{"compound": "ZnBeTe₂", "space_group": "No. 8", "method": "r²SCAN", "V/N [A^3/atom]": 25.5}
{"compound": "PtIrGe₂", "space_group": "No. 11", "method": "HSE12", "DOS within ~0.4 eV of EF [states/eV per atom]": 0.124}
{"compound": "ordered GaAs₀.₈Sb₀.₂", "space_group": "No. 119", "method": "SevenNet-0 (machine-learned potential)", "remark": "without LO-TO splitting", "top zone-centre optical mode [1/cm]": 223}
{"compound": "Al₆Cu₂RuW (010)", "space_group": "No. 38", "system": "4.3 Å film", "method": "HISS+SOC", "calculated E_gap [eV]": 0.00}
{"compound": "InAu₃Mg₄", "space_group": "No. 166", "method": "revTPSS", "DOS within ~0.4 eV of EF [states/eV per atom]": 0.290}
{"compound": "RuFeIr4", "space_group": "Pmmm", "method": "GGA-PBEsol", "longitudinal sound speed in the polycrystalline material [km/s]": 5.641, "shear sound speed (polycrystalline) [km/s]": 3.278, "θD^el [K]": 455.3}
{"compound": "Ir₃Ca₅O₁₂", "space_group": "No. 189", "system": "Na-for-Ir substitution (Na_Ir), 1 in 6", "method": "SCAN", "remark": "doubtful: it includes the strain energy of another functional's geometry", "substitution energy [eV]": 1.42}
{"compound": "Ga₃Cu₂Ca", "space_group": "No. 191", "system": "neutral vacant Ca site (Va_Ca), 36-atom cell, from the pure elements", "method": "GGA-PBEsol", "formation energy [eV]": 3.07}
{"compound": "beta′-Mg₉Si₅", "system": "As-for-Si substitution (As_Si) (site 1 of 3), 1 in 10", "method": "WC", "DOS within ~0.4 eV of EF [states/eV per atom]": 0.219}
{"compound": "Y₅Ge₃", "space_group": "No. 193", "system": "Sc-for-Y substitution (Sc_Y) (8-fold site), 1 in 20", "method": "PET-OMAD-S (machine-learned potential)", "substitution energy [eV]": 0.04}
{"compound": "Ag3PdZn2Si4", "space_group": "C2", "method": "PET-OMAD-S (machine-learned potential)", "heat of formation [eV per atom]": 0.05}
{"compound": "Zn₃Sr₂O₅", "space_group": "No. 71", "system": "neutral vacant O site (Va_O) (site 2 of 3), 50-atom cell, from the pure elements", "method": "r²SCAN+D3(BJ)-ATM", "formation energy [eV]": 4.58}
{"compound": "Cu₃Ag", "space_group": "No. 123", "method": "r²SCAN+SOC", "remark": "doubtful: it includes the strain energy of another functional's geometry", "heat of formation [eV per atom]": 0.08}
{"compound": "Zn₆Ag₅Au", "space_group": "No. 12", "method": "r²SCAN", "DOS within ~0.4 eV of EF [states/eV per atom]": 0.231}
{"compound": "VPO₅", "system": "two-dimensional structure", "method": "DFT-LDA", "ionization energy [eV]": 7.99}
{"compound": "FeMnZrHf", "space_group": "No. 216", "system": "neutral Zr on the Hf site (Zr_Hf), 32-atom cell", "method": "r²SCAN", "remark": "doubtful: the cell may not be fully relaxed", "DOS within ~0.4 eV of EF [states/eV per atom]": 0.821, "spin polarisation near the Fermi level [%]": -18.26, "total magnetic moment per cell [μB]": 15.92, "highest spin magnetic moment among all atomic sites [μB]": 3.230}
{"compound": "In₃MoZr₄", "space_group": "No. 123", "system": "Ta-for-Zr substitution (Ta_Zr) (13-fold site), 1 in 16", "method": "r²SCAN+SOC", "substitution energy [eV]": 0.36}
{"compound": "Ni₂MgCa₂", "space_group": "No. 71", "method": "HSE", "remark": "doubtful: it includes the strain energy of another functional's geometry", "heat of formation [eV per atom]": -0.10}
{"compound": "CoPSe (001)", "space_group": "No. 198", "system": "8.3 Å film", "method": "r²SCAN", "ionization energy [eV]": 5.17}
{"compound": "Cs3GaF6", "space_group": "R-3", "system": "O substituting for F, 1 in 24", "method": "GGA-PBEsol", "remark": "doubtful", "calculated largest eigenvalue gap in the neighborhood of the Fermi level [eV]": 4.038}
{"compound": "Ni₅Pt₄Fe₂", "space_group": "No. 12", "system": "neutral vacant Pt site (Va_Pt) (next to 1 Fe, 7 Ni and 4 Pt), 33-atom cell, from the pure elements", "method": "PET-OMat-S (machine-learned potential)", "formation energy [eV]": 1.59}
{"compound": "Ni₃Mo", "space_group": "No. 59", "method": "r²SCAN", "DOS within ~0.2 eV of EF [states/eV per atom]": 0.748}
{"compound": "SnTi₂Mg", "space_group": "No. 123", "method": "GGA-PBEsol", "stiffness matrix element C33 [GPa]": 148.3, "stiffness matrix element C44 [GPa]": 87.65, "Voigt-Reuss-Hill Poisson ratio ν_VRH": 0.253}
{"compound": "SnHgS (112̄0)", "space_group": "No. 156", "system": "7.9 Å film", "method": "DFT-LDA", "CBM depth below vacuum [eV]": 4.02}